We ran r2SCAN+rVV10 on a free-standing (110) film of 8 cation layers cut from tetragonal (P42/nmc) ZrO2 (indexed on a 3.6 × 3.6 × 5.2 Å cell, with 2 H2O taken up on each face per 26 Å² cell) (remark: not checked against measurements) and found that its energy above the monoclinic bulk (space group P21/c), with H2O referenced to the free molecule at 0 K is 14.0 meV per cation and its polymorph energy of the bulk from which the slab was cut, measured from the monoclinic (P21/c) bulk is 60.9 meV per cation.
We ran r2SCAN+rVV10 on a vacuum-separated Hf0.5Zr0.5O2 (110) slab containing 2 cation planes and constructed from the tetragonal structure (space group P42/nmc) (indexed using lattice parameters 3.6, 3.6 and 5.2 Å, alternating planes of hafnium and zirconium, uptake of 2 H2O per 26 Å² cell on each face) (remark: not checked against measurements) and found that its energy above the monoclinic bulk (space group P21/c), with H2O referenced to the free molecule at 0 K is -97.4 meV per cation and its polymorph energy of the bulk from which the slab was cut, measured from the monoclinic (P21/c) bulk is 94.9 meV per cation.
When a slab model of the monoclinic HfO2 (001) surface (P21/c, free-standing, 6 cation layers) (H2O coverage of 1 per 26 Å² on each side) is calculated with PBEsol on r2SCAN+rVV10 geometries (remark: not checked against measurements), the energy above the monoclinic bulk (space group P21/c), with H2O referenced to the free molecule at 0 K is 116.6 meV per cation.